Crystal  Case  Theory  Remark  ΔE$_{rxn}$ (species adsorbed separately) [eV]
the reaction SiClN(CH3)2* → N(CH3)2* + SiCl* on Si-terminated C54-TiSi2(111)  -  optB88-vdW//rev-vdW-DF2  not checked against measurements  0.24
dissociation step *CCHCHCCHC → *CCHCHC + *CHC on I/Rh(111) with 3.0 I atoms per nm² already on the surface  1.01 nm² of surface per periodic cell  r2SCAN+rVV10//rev-vdW-DF2  not checked against measurements; the slab's lower magnetic state isn't used  -0.09